C20H12N4NiS8 (P-1), at 4 GPa by HSE06+D3(BJ) (remark: doubtful: the run may have ended in a false, metastable or unconverged electronic or spin state) -> magnetic moment 0.03 μB/atom